Calculated properties

crystal  case  method  result
gaseous SnCl2(NMe3)  name: dichloro(trimethylamine)tin  ωB97M-V//ωB97X-D3(BJ)  Sn 5p weight in the excess-electron MO of the fragmented anion 88 %; Cl 3p weight in the excess-electron MO of the fragmented anion 10 %; excess-electron orbital RMS radius, dissociated anion 2.1 Å
gaseous SnH2(NMe3)  name: dihydrido(trimethylamine)tin  ωB97M-V//ωB97X-D3(BJ)  Sn 5p weight in the excess-electron MO of the fragmented anion 100 %; excess-electron orbital RMS radius, dissociated anion 2.2 Å
gaseous SnH2(OH2)  name: aquadihydridotin  ωB97M-V//ωB97X-D3(BJ)  Sn 5p weight in the excess-electron MO of the fragmented anion 100 %; excess-electron orbital RMS radius, dissociated anion 2.1 Å